Calculated properties

GePbSe₃ (R3m, #160)
functional: rev-vdW-DF2
volume: 24.7 Å³/atom

WSTe (P63mc)
functional: PBE+D3(BJ)
volume: 20.4 Å³/atom